Crystal & Method & Radiative lifetime τ_rad [ns] \\
\hline
C_B(-1,-1) C_B(0,0) C_B(1,0) C_B(1,1) C_N(-1,-1) C_N(0,0) C_N(1,0) Be_B(0,-1) defect complex in hBN at strain ε = (+0.8%, +1.8%) & r2SCAN ΔSCF energy and orbital transition dipole, with a fixed refractive index & 1.62 \\